DFT results

SCC-DFTB (tight binding) run on 2H-metallic silver (10-10) surface, 7.4 Å thin film finished: surface energy γ = 1.11 J m-2; vs lab value: Ag (Fm-3m): mean surface energy 1.14 J/m²
DFT-r2SCAN run on TiMoSi2 (100) surface (Pmn2_1), 4.0 Å thin film (remark: doubtful: it includes the strain energy of another functional's geometry) finished: surface energy γ = 2.04 J m-2
PBE+D4 run on MgCdTe2 (11-20) surface (P3m1), 6.9 Å thin film (remark: doubtful: it includes the strain energy of another functional's geometry) finished: surface energy γ = 0.40 J m-2
DFT-PBE run on CuBi (11-20) surface (P6_3/mmc), 8.7 Å thin film (remark: doubtful: it includes the strain energy of another functional's geometry) finished: surface energy γ = 0.53 J m-2
DFT-PBE run on face-centered cubic elemental tin (111) surface, 5.6 Å thin film finished: surface energy γ = 0.21 J m-2; vs lab value: Sn (I41/amd): mean surface energy 0.685 J/m² (solid-vapour, at the melting point)
MACE-MPA-0 (machine-learned potential) run on epsilon-dititanium nitride (001) surface (P4_2/mnm), 4.5 Å thin film finished: surface energy γ = 2.58 J m-2
SevenNet-0 (machine-learned potential) run on NaCl-type gadolinium(III) nitride (001) surface, 9.8 Å thin film finished: surface energy γ = 0.71 J m-2
DFT-PBE run on zinc germanium dinitride (11-20) surface (R3m), 6.4 Å thin film finished: surface energy γ = 1.12 J m-2
DFT-PBE run on CdHg2ZnS4 (010) surface (Cm), 4.1 Å thin film finished: surface energy γ = 0.18 J m-2
SevenNet-l3i5+D3(BJ) (machine-learned potential) run on 2H-CuInO2 (P63/mmc), (11-20) surface, 5.0 Å film finished: surface energy γ = 1.05 J m-2
DFT-PBEsol run on silicon(IV) oxide (100) surface (P2_1), 13.0 Å thin film finished: surface energy γ = 1.69 J m-2; vs lab value: SiO2 (amorphous, fused silica): mean surface energy 0.3 J/m² (approximate, solid-vapour)
SevenNet-0 (machine-learned potential) run on Al2NP (11-20) surface (P3m1), 6.9 Å thin film finished: surface energy γ = 0.59 J m-2
MACE-MPA-0 (machine-learned potential) run on B27 iron monoboride (001) surface, 5.9 Å thin film finished: surface energy γ = 2.80 J m-2
DFT-PBE run on rock-salt ZrN (Fm-3m), (110) surface, 11.4 Å film finished: surface energy γ = 2.56 J m-2
DFT (LDA) run on InGaAlSb3 (Imm2), (010) surface, 4.4 Å film (remark: doubtful: it includes the strain energy of another functional's geometry) finished: surface energy γ = 0.55 J m-2
DFT-PBE run on distrontium nitride (11-20) surface (R-3m), 9.5 Å thin film (remark: doubtful: it includes the strain energy of another functional's geometry) finished: surface energy γ = 0.60 J m-2
DFT-PBEsol run on FeCoNi2 (110) surface (P4mm), 6.9 Å thin film finished: surface energy γ = 2.72 J m-2
DFT (LDA) run on marcasite FeTe2 (Pnnm), (010) surface, 12.3 Å film (remark: doubtful) finished: surface energy γ = 1.12 J m-2
DFT-PBE run on hexagonal molybdenum monophosphide (11-20) surface, 6.4 Å thin film (remark: doubtful: it includes the strain energy of another functional's geometry) finished: surface energy γ = 2.33 J m-2
DFT-PBEsol run on Cu2O (Pn-3m), (111) surface, 10.0 Å film (remark: doubtful: it includes the strain energy of another functional's geometry) finished: surface energy γ = 0.93 J m-2
SevenNet-l3i5 (machine-learned potential) run on Zr2NiZnGe2 (010) surface (Immm), 3.8 Å thin film finished: surface energy γ = 1.54 J m-2
DFT-r2SCAN run on NiMoP2 (10-10) surface (P6_3/mmc), 11.6 Å thin film (remark: doubtful: it includes the strain energy of another functional's geometry) finished: surface energy γ = 1.80 J m-2
DFT-PBEsol run on C49 titanium disilicide (001) surface, 8.9 Å thin film (remark: doubtful: it includes the strain energy of another functional's geometry) finished: surface energy γ = 1.86 J m-2
DFT-PBEsol run on In3AsSb2 (P3m1), (11-20) surface, 9.0 Å film finished: surface energy γ = 0.43 J m-2
SevenNet-l3i5 (machine-learned potential) run on InSn (C2/m), (010) surface, 8.2 Å film finished: surface energy γ = 0.25 J m-2
PET-OMAD-S (machine-learned potential) run on orthorhombic palladium monosilicide (001) surface, 9.1 Å thin film finished: surface energy γ = 1.67 J m-2
DFT-PBE run on beta-YPS (110) surface, 5.4 Å thin film (remark: doubtful: it includes the strain energy of another functional's geometry) finished: surface energy γ = 1.00 J m-2
DFT-PBE run on HfTi3N4 (010) surface (C2/m), 7.7 Å thin film finished: surface energy γ = 2.70 J m-2
DFT-PBEsol run on GaAlPSb (11-20) surface (R3m), 6.1 Å thin film finished: surface energy γ = 0.70 J m-2
r²SCAN+rVV10 run on ditantalum pentoxide (010) surface (Cmmm), 6.5 Å thin film (remark: doubtful: it includes the strain energy of another functional's geometry) finished: surface energy γ = 0.95 J m-2
RPBE run on In2PSb (R3m), (11-20) surface, 6.7 Å film (remark: doubtful: it includes the strain energy of another functional's geometry) finished: surface energy γ = 0.33 J m-2
DFT-PBEsol run on wurtzite cadmium(II) telluride (10-10) surface (P6_3mc), 11.9 Å thin film finished: surface energy γ = 0.24 J m-2